First-principles data

## MoSiO<sub>2</sub> (P3m1, No. 156), at 4 GPa
rev-vdW-DF2 results
density of states within about 0.2 eV of the Fermi energy: 0.310 states/eV per atom
Fermi velocity averaged over the Fermi surface: 5.755 10⁵ m/s

## MgIrRuNiC (Pmmm, No. 47)
DFT (r2SCAN) results
density of states within about 0.2 eV of the Fermi energy: 0.801 states/eV per atom
G<sub>Hill</sub>: 104.9 GPa
polycrystalline Young's modulus (Hill): 272.9 GPa
Poisson's ratio (Hill): 0.300
longitudinal wave velocity of the polycrystalline aggregate: 5.951 km/s
polycrystalline shear wave velocity: 3.179 km/s

## Co2Pt (P-3m1)
PBEsol+SOC results
density of states within about 0.2 eV of the Fermi energy: 0.884 states/eV per atom
maximum atom-resolved spin moment: 1.746 μ_B
magnitude of the largest atomic orbital magnetic moment: 0.087 μ_B

## TaMoN (P4/nmm), +2% uniaxial strain along [001], other dimensions held
DFT (LDA) results
density of states within about 0.2 eV of the Fermi energy: 0.267 states/eV per atom

## Li<sub>2</sub>MgSn (F-43m, No. 216)
DFT (r2SCAN) results
density of states within about 0.2 eV of the Fermi energy: 0.043 states/eV per atom

## Nb<sub>5</sub>Pt<sub>2</sub> (I4/mmm, No. 139)
DFT (r2SCAN) results
density of states within about 0.2 eV of the Fermi energy: 0.876 states/eV per atom
G<sub>Hill</sub>: 49.85 GPa
polycrystalline Young's modulus (Hill): 138.0 GPa
c<sub>11</sub>: 257.1 GPa
c<sub>12</sub>: 180.0 GPa
c<sub>13</sub>: 157.7 GPa

## Zr<sub>3</sub>PbC (Cmcm, No. 63), -1.6% biaxial strain in the (010) plane
DFT (PBEsol) results
density of states within about 0.2 eV of the Fermi energy: 0.486 states/eV per atom
E(ε) − E(0): 5.585 meV atom⁻¹
mean in-plane stress σ<sub>∥</sub> (positive = tensile): -2.829 GPa

## TaNbInC (P-3m1)
DFT (r2SCAN) results
density of states within about 0.2 eV of the Fermi energy: 0.409 states/eV per atom
G<sub>Hill</sub>: 106.5 GPa
polycrystalline Young's modulus (Hill): 265.7 GPa
c<sub>11</sub>: 309.2 GPa
c<sub>12</sub>: 82.56 GPa
c<sub>13</sub>: 126.3 GPa

## La2Cu2Au3 (C2/m)
DFT (LDA) results
density of states within about 0.2 eV of the Fermi energy: 0.609 states/eV per atom

## FePt3Zn2 (P4/mmm)
DFT (r2SCAN) results
density of states within about 0.2 eV of the Fermi energy: 0.434 states/eV per atom
spin polarization near E<sub>F</sub>: -37.53 %
maximum atom-resolved spin moment: 3.424 μ_B

## Hf<sub>2</sub>Cu<sub>2</sub>PbSiAs<sub>2</sub> (P-4m2, No. 115)
AM05 results
density of states within about 0.2 eV of the Fermi energy: 0.133 states/eV per atom

## HfZr2N (Cmc21), -3% biaxial strain in the (010) plane
DFT (LDA) results
density of states within about 0.2 eV of the Fermi energy: 0.681 states/eV per atom

## Hf<sub>2</sub>PdZn (Fm-3m, No. 225)
DFT (LDA) results
density of states within about 0.2 eV of the Fermi energy: 1.244 states/eV per atom
Fermi velocity averaged over the Fermi surface: 3.094 10⁵ m/s

## Ir<sub>2</sub>AgCu<sub>3</sub>Al<sub>2</sub> (R3m, No. 160)
optB88-vdW results
density of states within about 0.2 eV of the Fermi energy: 0.430 states/eV per atom

## Fe<sub>6</sub>GaGe<sub>2</sub> (P-62m, No. 189)
AM05 results
density of states within about 0.2 eV of the Fermi energy: 0.849 states/eV per atom
spin polarization near E<sub>F</sub>: -46.21 %
maximum atom-resolved spin moment: 2.192 μ_B

## Li<sub>7</sub>Al (P-1, No. 2), on the lattice of Ag7Al
r²SCAN+SOC results
density of states within about 0.2 eV of the Fermi energy: 0.349 states/eV per atom

## Co<sub>3</sub>Zn<sub>4</sub> (R-3m, No. 166)
DFT (r2SCAN) results
remark: doubtful: the cells may differ in a second way, such as a distortion that only some of them made, so their differences needn't come from the stated change
density of states within about 0.2 eV of the Fermi energy: 0.546 states/eV per atom
G<sub>Hill</sub>: 50.20 GPa
polycrystalline Young's modulus (Hill): 133.1 GPa
c<sub>11</sub>: 251.4 GPa
c<sub>12</sub>: 91.89 GPa
c<sub>13</sub>: 54.98 GPa

## VGe<sub>2</sub> (P6<sub>2</sub>22, No. 180), +3.6% biaxial strain in the (11-20) plane, other dimensions held
GAM results
density of states within about 0.2 eV of the Fermi energy: 0.746 states/eV per atom
E(ε) − E(0): 41.76 meV atom⁻¹
mean in-plane stress σ<sub>∥</sub> (positive = tensile): 12.65 GPa

## Sc<sub>4</sub>Pd<sub>3</sub>Au (Pm, No. 6)
DFT (r2SCAN) results
density of states within about 0.2 eV of the Fermi energy: 0.627 states/eV per atom

## CuZnGa<sub>2</sub> (Cmcm, No. 63), -1% biaxial strain in the (010) plane
DFT (PBEsol) results
density of states within about 0.2 eV of the Fermi energy: 0.260 states/eV per atom
E(ε) − E(0): 1.774 meV atom⁻¹
mean in-plane stress σ<sub>∥</sub> (positive = tensile): -1.614 GPa

## HfZrTaS<sub>6</sub>, 2D slab
AM05 results
density of states within about 0.2 eV of the Fermi energy: 0.313 states/eV per atom

## Ir<sub>2</sub>Ni (P-3m1, No. 164), -0.75% biaxial strain in the (11-20) plane
PBEsol+SOC results
density of states within about 0.2 eV of the Fermi energy: 1.299 states/eV per atom
Fermi velocity averaged over the Fermi surface: 3.708 10⁵ m/s

## Hf<sub>3</sub>Te<sub>2</sub> (I4/mmm, No. 139), +1.5% uniaxial strain along [100]
HSE06+D3(BJ) results
density of states within about 0.2 eV of the Fermi energy: 0.306 states/eV per atom

## Zr3Rh (Pm-3n), on the lattice of Nb3Rh
MS-B86bl results
density of states within about 0.2 eV of the Fermi energy: 0.984 states/eV per atom

## RhCu<sub>6</sub> (R-3m, No. 166)
BEEF-vdW results
density of states within about 0.2 eV of the Fermi energy: 0.370 states/eV per atom

## NbSeTe, 2D slab
DFT (PBEsol) results
density of states within about 0.2 eV of the Fermi energy: 1.040 states/eV per atom
in-plane ⟨Y<sub>2D</sub>⟩: 70.95 N/m

## Hf3W (Immm), on the lattice of Ta3W
DFT (PBEsol) results
density of states within about 0.2 eV of the Fermi energy: 1.107 states/eV per atom
Fermi velocity averaged over the Fermi surface: 4.180 10⁵ m/s
G<sub>Hill</sub>: 73.03 GPa
polycrystalline Young's modulus (Hill): 196.6 GPa
Poisson's ratio (Hill): 0.346
longitudinal wave velocity of the polycrystalline aggregate: 4.212 km/s

## Cr<sub>2</sub>Pt<sub>3</sub> (I4/mmm, No. 139)
MS0 results
density of states within about 0.2 eV of the Fermi energy: 0.765 states/eV per atom
spin polarization near E<sub>F</sub>: 40.27 %

## Zr<sub>2</sub>Ir<sub>2</sub>Cu (C2/c, No. 15), on the lattice of Zr2Co2Cu
HISS results
density of states within about 0.2 eV of the Fermi energy: 0.515 states/eV per atom

## Ta<sub>4</sub>CdC<sub>2</sub>As (P-6m2, No. 187)
DFT (r2SCAN) results
density of states within about 0.2 eV of the Fermi energy: 0.315 states/eV per atom

## Hf<sub>2</sub>Ga<sub>3</sub> (Cmcm, No. 63)
DFT (r2SCAN) results
density of states within about 0.2 eV of the Fermi energy: 0.322 states/eV per atom

## Ni2PtAl3 (P3m1), -0.5% biaxial strain in the (10-10) plane
DFT (LDA) results
density of states within about 0.2 eV of the Fermi energy: 0.498 states/eV per atom